First-principles data

## N vacancy near the pseudomorphic Al₀.₂₅Ga₀.₇₅N/GaN(0001) interface, 1.0 Å into Al₀.₂₅Ga₀.₇₅N from interface 1, Ga-face GaN (0001) / Al₀.₂₅Ga₀.₇₅N, 4-fold Ga coordination
HSE results
remark: one site in one model; this method missed its lab check
vertical charge transition level above the GaN VBM (charge +1 → 0): 3.76 eV
E_relax after vertical transition (+1 → 0): 0.62 eV
vertical charge transition level above the GaN VBM (charge 0 → +1): 2.31 eV
E_relax after vertical transition (0 → +1): 0.83 eV
offset ΔQ of the potential energy minima in the configuration coordinate diagram, +1/0: 3.2 amu^½ Å

## a Ga vacancy near the interface of Al2O3 on GaN(0001), 0.8 Å into the GaN from interface 1, the Ga face, (0001), of GaN against Al2O3, at a site bonded to 3 N + 1 O
HSE results
remark: one site in one model; a metastable level; includes a wider rearrangement of the stack; not converged with the cell's size; this method missed its lab check; includes rebonding
vertical charge transition level above the GaN VBM (charge -1 → -2): 2.57 eV
E_relax after vertical transition (-1 → -2): 0.90 eV
vertical charge transition level above the GaN VBM (charge -2 → -1): 1.09 eV
E_relax after vertical transition (-2 → -1): 0.58 eV
offset ΔQ of the potential energy minima in the configuration coordinate diagram, -1/-2: 10.6 amu^½ Å

## an O vacancy near the interface of SiO2 on the polar faces of GaN, 2.7 Å into the amorphous SiO2 from interface 2, the N face, (000-1), of GaN against SiO2, at a site bonded to 2 Si
HSE results
remark: one site in one model; one charge is only metastable; not converged with the cell's size; this method missed its lab check; includes rebonding
vertical charge transition level above the GaN VBM (charge +1 → +2): 0.45 eV
E_relax after vertical transition (+1 → +2): 3.52 eV
offset ΔQ of the potential energy minima in the configuration coordinate diagram, +2/+1: 12.2 amu^½ Å